| Compound | Case | Theory | Remark | Result |
|---|---|---|---|---|
| missing O atom with Cl added, near the boundary of amorphous Al2O3 on amorphous InGaZnO4 | depth in a-InGaZnO4 = 0.7 Å, relative to interface 2 | HISS | one site in one model; a lower structure may be missing; not checked against measurements | passivation energy with respect to molecular Cl2 for EF at midgap of amorphous InGaZnO4 (exothermic < 0) -0.70 eV; passivation reaction energy at the midgap Fermi level of amorphous InGaZnO4, HCl consumed and 1/2 H2 formed (negative if exothermic) 0.32 eV |
| a Si dangling bond (backed by two Ge and one Si) with added Cl near the interface of HfO2/SiO2 on Si0.75Ge0.25(001) strained to Si | 0.6 Å into the Si0.75Ge0.25 from interface 4, the lower (001) face of Si0.75Ge0.25 against SiO2 | HISS | one site in one model; the site was built around H, so may be tight; a lower structure may be missing; not checked against measurements | reaction energy ΔE of passivation by atom exchange with Cl2 molecules, for a Fermi level in the middle of the Si0.75Ge0.25 band gap (ΔE < 0 if exothermic) -1.88 eV; passivation reaction energy (negative if exothermic) from HCl, releasing 1/2 H2 (Fermi level at mid-gap of Si0.75Ge0.25) -0.86 eV |
| Ga dangling bond (backed by three N) with added Cl near the interface of SiO2 on the polar faces of GaN | d = 0.7 Å into GaN, interface 1: Ga-polar GaN(0001)/SiO2 | HISS | one site in one model; the site was built around H, so may be tight; a lower structure may be missing; the passivant also bonds to other atoms; not checked against measurements | reaction energy ΔE of passivation by atom exchange with Cl2 molecules, for a Fermi level in the middle of the GaN band gap (ΔE < 0 if exothermic) -1.07 eV; passivation reaction energy (negative if exothermic) from HCl, releasing 1/2 H2 (Fermi level at mid-gap of GaN) -0.05 eV |
| V_O with added Cl near the a-SiO2/a-InGaZnO4 interface (model 2) | depth in a-InGaZnO4 = 0.5 Å, relative to interface 2 | HISS | one site in one model; the defect moves or rebonds away from this site; a lower structure may be missing; includes a wider rearrangement of the stack; not checked against measurements | passivation energy with respect to molecular Cl2 for EF at midgap of amorphous InGaZnO4 (exothermic < 0) -0.62 eV; passivation reaction energy at the midgap Fermi level of amorphous InGaZnO4, HCl consumed and 1/2 H2 formed (negative if exothermic) 0.40 eV |
| Cl-decorated Si dangling-bond defect (two Si-Si back bonds, one Si-O back bond) close to the Si(001)-HfO2 interface | 0.5 Å into the silicon from its upper (001) interface with HfO2 (interface 1) | HISS | one site in one model; the site was built around H, so may be tight; a lower structure may be missing; the passivant also bonds to other atoms; not checked against measurements | energy change on passivation, with atoms exchanged with Cl2 molecules and the Fermi level at the centre of the silicon band gap (negative if energy is released) -2.66 eV; energy of passivation by HCl with elimination of 1/2 H2 (EF midway between the Si VBM and CBM, negative if exothermic) -1.64 eV |
| a Si dangling bond (backed by one Ge, one O and one Si) with added Cl near the interface of HfO2/SiO2 on Si0.5Ge0.5(001) strained to Si | 0.6 Å into the Si0.5Ge0.5 from interface 1, the upper (001) face of Si0.5Ge0.5 against SiO2 | HSE06 | one site in one model; the site was built around H, so may be tight; a lower structure may be missing; not checked against measurements | reaction energy ΔE of passivation by atom exchange with Cl2 molecules, for a Fermi level in the middle of the Si0.5Ge0.5 band gap (ΔE < 0 if exothermic) -2.49 eV; passivation reaction energy (negative if exothermic) from HCl, releasing 1/2 H2 (Fermi level at mid-gap of Si0.5Ge0.5) -1.52 eV |
| an O vacancy with added Cl near the interface of amorphous HfO2 on amorphous In2O3 | 1.0 Å into the amorphous HfO2 from interface 1 | HSE06 | one site in one model; a lower structure may be missing; not checked against measurements | passivation energy with respect to molecular Cl2 for EF at midgap of amorphous In2O3 (exothermic < 0) -0.50 eV; passivation reaction energy at the midgap Fermi level of amorphous In2O3, HCl consumed and 1/2 H2 formed (negative if exothermic) 0.48 eV |
| near-interfacial (V_O + Cl) defect in the a-Al2O3/bixbyite In2O3(001) heterostructure | depth in a-Al2O3 = 1.9 Å, relative to interface 1 | r2SCAN | one site in one model; includes a wider rearrangement of the stack; a lower structure may be missing; not checked against measurements | passivation reaction energy with respect to Cl2 molecules, with the Fermi level at midgap of bixbyite In2O3 (negative = exothermic) 0.27 eV; passivation reaction energy (negative if exothermic) from HCl, releasing 1/2 H2 (Fermi level at mid-gap of bixbyite In2O3) 1.23 eV |
| SiO2/Si(001) (model 3) | Si dangling bond (backed by three Si, a centre of the Pb family) with added Cl near the interface, distance from interface 1 into the Si: 0.9 Å | r2SCAN | one site in one model; the site was built around H, so may be tight; a lower structure may be missing; not checked against measurements | energy change on passivation, with atoms exchanged with Cl2 molecules and the Fermi level at the centre of the silicon band gap (negative if energy is released) -2.67 eV; energy of passivation by HCl with elimination of 1/2 H2 (EF midway between the Si VBM and CBM, negative if exothermic) -1.70 eV |
| Si dangling bond (backed by three N) with added Cl near the interface of SiO2 on Si3N4 | depth in a-Si3N4 = 2.0 Å, relative to interface 1 | HSE06 | one site in one model; the site was built around H, so may be tight; a lower structure may be missing; not checked against measurements | passivation energy with respect to molecular Cl2 for EF at midgap of amorphous Si3N4 (exothermic < 0) -3.17 eV; passivation reaction energy at the midgap Fermi level of amorphous Si3N4, HCl consumed and 1/2 H2 formed (negative if exothermic) -2.19 eV |
| Ga dangling bond (backed by three N) with added Cl near the interface of Al2SiO5 on GaN(0001) | d = 0.8 Å into GaN, interface 1: Ga-polar GaN(0001)/Al2SiO5 | HISS | one site in one model; the site was built around H, so may be tight; a lower structure may be missing; the passivant also bonds to other atoms; not checked against measurements | reaction energy ΔE of passivation by atom exchange with Cl2 molecules, for a Fermi level in the middle of the GaN band gap (ΔE < 0 if exothermic) 0.04 eV; passivation reaction energy (negative if exothermic) from HCl, releasing 1/2 H2 (Fermi level at mid-gap of GaN) 1.06 eV |
| an O vacancy with added Cl near the interface of amorphous HfO2 on amorphous InGa3Zn2O8 | 0.2 Å into the amorphous HfO2 from interface 1 | HSE06 | one site in one model; includes a wider rearrangement of the stack; a lower structure may be missing; not checked against measurements | passivation energy with respect to molecular Cl2 for EF at midgap of amorphous InGa3Zn2O8 (exothermic < 0) 0.60 eV; passivation reaction energy at the midgap Fermi level of amorphous InGa3Zn2O8, HCl consumed and 1/2 H2 formed (negative if exothermic) 1.58 eV |
| complex of Cl with a Ge dangling bond (three Ge neighbors) in the vicinity of the Ge(001)/Al2O3 interface | 0.5 Å inside the Ge from interface 2, where its bottom (001) surface meets Al2O3 | HISS | one site in one model; the site was built around H, so may be tight; a lower structure may be missing; not checked against measurements | energy change on passivation, with atoms exchanged with Cl2 molecules and the Fermi level at the centre of the germanium band gap (negative if energy is released) -1.35 eV; energy of passivation by HCl with elimination of 1/2 H2 (EF midway between the Ge VBM and CBM, negative if exothermic) -0.33 eV |
| an O vacancy with added Cl near the interface of amorphous Al2O3 on amorphous In3GaZn2O8 | 0.4 Å into the amorphous Al2O3 from interface 1 | HSE06 | one site in one model; a lower structure may be missing; not checked against measurements | passivation energy with respect to molecular Cl2 for EF at midgap of amorphous In3GaZn2O8 (exothermic < 0) 0.21 eV; passivation reaction energy at the midgap Fermi level of amorphous In3GaZn2O8, HCl consumed and 1/2 H2 formed (negative if exothermic) 1.19 eV |
| Si dangling bond (backed by two O and one Si) with added Cl near the interface of SiO2 on Si0.75Ge0.25(110) strained to Si | depth in a-SiO2 = 1.4 Å, relative to interface 1 | HSE06 | one site in one model; the site was built around H, so may be tight; a lower structure may be missing; not checked against measurements | reaction energy ΔE of passivation by atom exchange with Cl2 molecules, for a Fermi level in the middle of the Si0.75Ge0.25 band gap (ΔE < 0 if exothermic) -2.73 eV; passivation reaction energy (negative if exothermic) from HCl, releasing 1/2 H2 (Fermi level at mid-gap of Si0.75Ge0.25) -1.75 eV |
| C dangling bond (backed by three C, a C on a Si site of the top layer) with added Cl near the interface of SiO2 on the polar faces of 4H-SiC (model 4) | 1.1 Å from the SiO2/4H-SiC(0001) Si-face interface (interface 1), on the 4H-SiC side | HSE06 | one site in one model; the site was built around H, so may be tight; a lower structure may be missing; not checked against measurements | ΔE_pass (molecular Cl2 reference, EF at 4H-SiC midgap, negative if exothermic) -1.09 eV; passivation reaction energy (negative if exothermic) from HCl, releasing 1/2 H2 (Fermi level at mid-gap of 4H-SiC) -0.11 eV |